CuAu-I ordered InGaAs2 [P-4m2], Ir on Ga's site, net spin 1 μB at charge +1 and 2 μB at charge 0
functional: DFT-r2SCAN
remark: the spin is unsure; one charge would lose its carrier to a band; from an extrapolated curve; such barriers missed their lab check, and real ones can be far lower
classical h⁺ capture barrier (CCD curve crossing, q_initial = 0): 0.10 eV

monoclinic ZnGaInO4 [No. 10], silicon atom occupying a gallium lattice site neighboring an oxygen vacancy, with an ordered cation distribution, O site with local environment 2 Ga + 2 Zn, mean neighbour distance 1.99 Å, net spin moment 1 μB when the charge is +2 and 0 μB when it is +1, in a metastable geometry when it is +2
functional: DD-r2SCAN
remark: one charge is never the lowest (negative U); the pair isn't bound at some charges; from an extrapolated curve; such barriers missed their lab check, and real ones can be far lower
classical electron trapping barrier from configuration-coordinate potential energy curves, defect charge +2 before capture: 0.06 eV

bixbyite In2O3 [No. 206], phosphorus atom occupying an oxygen lattice site, M_tot = 1 μ_B at q = +2, M_tot = 0 μ_B at q = +1
functional: DFT-r2SCAN
remark: it has rearranged away from the named sites; one charge is never the lowest (negative U); such barriers missed their lab check, and real ones can be far lower
classical electron trapping barrier from configuration-coordinate potential energy curves, defect charge +2 before capture: 0.00 eV
Marcus barrier for electron capture in charge state +2: 0.00 eV

monoclinic HfO2 [P21/c], interstitial Rh, net spin 0 μB at charge +1 and 1 μB at charge 0
functional: HISS
remark: one charge is never the lowest (negative U); a lower electronic state was found; the host also self-traps holes; from an extrapolated curve; such barriers missed their lab check, and real ones can be far lower
classical h⁺ capture barrier (CCD curve crossing, q_initial = 0): 2.32 eV